With hybrid DFT (HSE06), we obtain for Na2PtBi (space group F-43m) a mean atomic volume of 20.8 Å³/atom.
With DFT (r2SCAN), we obtain for LiMn₄N₄ (space group No. 87) a heat of formation of -0.51 eV per atom.